We ran DFT-r2SCAN on O_C (site 3 of 3) in Ti3V3C5N in P4/mmm (1 in 20) (remark: doubtful) and found that its average nearest-neighbor distance at the 6-coordinate dopant site is 2.186 angstrom. When Bi_S (next to 4 Ag and 2 Y) in CaYAgS3 in C2/m (1 in 18) is calculated with DFT-r2SCAN, the average nearest-neighbor distance at the 6-coordinate dopant site is 2.968 angstrom and the atomic volume change ΔΩ/Ω0 is 1.225 %. When Sb_Se (site 2 of 3) in SrSn4Se5 in C2/m (1 in 15) is calculated with DFT-r2SCAN, the average nearest-neighbor distance at the 6-coordinate dopant site is 3.105 angstrom. When Na_Ba in BaCO3 (barium carbonate) in Ama2 (1 in 6) is calculated with DFT-PBEsol, the average nearest-neighbor distance at the 6-coordinate dopant site is 2.641 angstrom and the atomic volume change ΔΩ/Ω0 is -2.365 %. We ran DFT-HSE06 on Be_Ni in gamma-nickel(II) orthosilicate (25% Be) and found that its average nearest-neighbor distance at the 6-coordinate dopant site is 2.024 angstrom and its atomic volume change ΔΩ/Ω0 is -2.812 %. We ran DFT-r2SCAN on Se_Li in lithium niobite (LiNbO2) (1 in 8) and found that its average nearest-neighbor distance at the 6-coordinate dopant site is 2.600 angstrom and its atomic volume change ΔΩ/Ω0 is 19.13 %. When Ta_Ca (next to 6 Ge) in CaInGe in P63/mmc (1 in 12) is calculated with DFT-r2SCAN, the average nearest-neighbor distance at the 6-coordinate dopant site is 2.760 angstrom and the atomic volume change ΔΩ/Ω0 is -0.503 %. When Ag_Pd in SrPdBi2O6 in R3 (1 in 4) is calculated with DFT-r2SCAN, the average nearest-neighbor distance at the 6-coordinate dopant site is 2.575 angstrom. We ran DFT-r2SCAN on Pb substituting for In (6-fold site) in Pd2In3 in P-3m1 (11.1% Pb) and found that its average nearest-neighbor distance at the 6-coordinate dopant site is 2.832 angstrom and its atomic volume change ΔΩ/Ω0 is 2.195 %. We ran DFT-r2SCAN on Al substituting for Sn (next to 2 S and 4 Se) in Pb5Sn3SSe7 in Pm (1 in 6) (remark: doubtful: the result may have an error that comes from the set-up or the analysis) and found that its average nearest-neighbor distance at the 6-coordinate dopant site is 2.798 angstrom. When Ti_Ta in CuTa2O6 (copper(II) tantalate) in P-1 (1 in 8) is calculated with DFT-r2SCAN (remark: not the ground state; doubtful: the cell may not be fully relaxed), the average nearest-neighbor distance at the 6-coordinate dopant site is 2.010 angstrom. When Ir_Fe (site 1 of 2) in 6H-BaFeO3 in P63/mmc (1 in 6) is calculated with DFT-r2SCAN (remark: doubtful), the average nearest-neighbor distance at the 6-coordinate dopant site is 1.963 angstrom. When Cd_Bi (site 1 of 2) in MnBi2GeS6 in R3 (1 in 6) is calculated with DFT-r2SCAN (remark: not the ground state), the average nearest-neighbor distance at the 6-coordinate dopant site is 2.734 angstrom. When Ge substituting for As in Ba4As in Pm-3m (12.5% Ge) is calculated with DFT-r2SCAN, the average nearest-neighbor distance at the 6-coordinate dopant site is 3.299 angstrom. We ran DFT-r2SCAN on Bi_Ti (6-fold site) in Ti4ZnN3 in P63/mmc (12.5% Bi) and found that its average nearest-neighbor distance at the 6-coordinate dopant site is 2.909 angstrom and its atomic volume change ΔΩ/Ω0 is 12.54 %. We ran DFT-r2SCAN on I substituting for Se (next to 6 Pb) in Pb3Sn2S3Se2 in Cm (1 in 6) and found that its average nearest-neighbor distance at the 6-coordinate dopant site is 3.350 angstrom. We ran DFT-HSE06 on boron substituting for zinc in monoclinic ZnWO4 (1 in 4) and found that its average nearest-neighbor distance at the 6-coordinate dopant site is 2.112 angstrom and its atomic volume change ΔΩ/Ω0 is 8.869 %. We ran DFT-PBEsol on Li_Au (next to 2 In and 4 Sn) in Au4InSn5 in C2/m (1 in 20) (remark: doubtful: the result may have an error that comes from the set-up or the analysis) and found that its average nearest-neighbor distance at the 6-coordinate dopant site is 2.908 angstrom. When Ga_Sn in a sheet of ZrSnSe4 (25% Ga) is calculated with DFT-r2SCAN (remark: doubtful: the result may have an error that comes from the set-up or the analysis), the average nearest-neighbor distance at the 6-coordinate dopant site is 2.711 angstrom. We ran DFT-r2SCAN on Ga substituting for Ti (next to 1 S and 5 Se) in a sheet of Hf3Ti2S4Se6 (1 in 4) (remark: doubtful: a label or description may not fit the structure that was computed) and found that its average nearest-neighbor distance at the 6-coordinate dopant site is 2.766 angstrom. We ran DFT-r2SCAN on Ni_W (site 2 of 2) in γ-tungstic oxide (1 in 8) and found that its average nearest-neighbor distance at the 6-coordinate dopant site is 1.849 angstrom and its atomic volume change ΔΩ/Ω0 is -4.662 %. When Pb substituting for W (site 2 of 2) in Ti3Nb2W2N7 in P3m1 (25% Pb) is calculated with DFT-r2SCAN (remark: doubtful: the result may have an error that comes from the set-up or the analysis), the average nearest-neighbor distance at the 6-coordinate dopant site is 2.809 angstrom. When Sb_Pb (site 1 of 4) in Pb7Se2Te5 in P-1 (1 in 14) is calculated with DFT-r2SCAN (remark: doubtful: the cells may differ in a second way, such as a distortion that only some of them made, so their differences needn't come from the stated change), the average nearest-neighbor distance at the 6-coordinate dopant site is 3.121 angstrom. We ran DFT-r2SCAN on Cu_Ir in Zr2IrCo3 in R-3m (1 in 4) (remark: doubtful: the cells may be in different spin or electronic states, so their differences needn't come from the stated change) and found that its average nearest-neighbor distance at the 6-coordinate dopant site is 2.546 angstrom.